DFT results

Q: What does DFT-HSE06 give for AgGaTeS in Cc?
A: The calculated direct gap E_g^dir is 1.63 eV.

Task: estimate the DFT-r2SCAN result for TiP-type HfAs in P6_3/mmc, No. 194.
Answer: net spin moment 0.00 Bohr magnetons per atom

Task: estimate the TASK result for α-LiAlO2 in R-3m, No. 166.
Answer: calculated smallest vertical gap minus fundamental gap at the TASK level 0.12 eV

Q: What does r²SCAN+D4 give for ThTeF2 in R3m, No. 160?
A: The heat of formation is -3.31 eV/atom.

Q: What does DFT-r2SCAN give for ZnSO4 in I-4, No. 82?
A: The E_ST (hole) is 0.93 eV and the self-trapped hole level depth is 2.44 eV.

Task: estimate the PBE+U result for the palladium (100) surface coated with NiO and then MgO at a compressive strain of 0.3%.
Answer: workfunction 3.58 eV, ordering energy 90.0 meV and ideal work of adhesion 0.775 J m-2

Task: estimate the r²SCAN+rVV10 result for NaTaTe2 in P31m, No. 157.
Answer: calculated density 7.35 g/cc, decomposition energy (negative if stable) 49 meV/atom and cohesive energy of the solid 4.25 eV/atom

Q: What does DD-r²SCANH with spin-orbit coupling give for LaYAl2O6 in P21/m?
A: The calculated band-gap energy is 7.16 eV.